| crystal | theory | remark | result |
|---|---|---|---|
| a single Ga adatom on Si(100)-(2×1), with one Cl on each dimer atom | transition-state theory on rev-vdW-DF2 with r2SCAN+rVV10's prefactor | the same calculation in r2SCAN+rVV10 missed its lab check on barriers | site-to-site jump frequency per path along the easiest direction at 25 °C 2e+06 s⁻¹; site-to-site jump frequency per path along the easiest direction at 100 °C 2.7e+07 s⁻¹; site-to-site jump frequency per path along the easiest direction at 250 °C 5.4e+08 s⁻¹; site-to-site jump frequency per path along the easiest direction at 400 °C 2.8e+09 s⁻¹ |
| gaseous GeCl3OCH(CH3)2 | ωB97X-D3(BJ) | - | dipole moment 2.09 D |